DFT results

According to rVV10, C6H2B2Cl2Te4 in P-1 (under 2 GPa) has a computed band gap Eg of 1.51 eV.
According to DFT-r2SCAN, Ti4AuC2As in P-6m2 has a computed band gap Eg of 0.00 eV.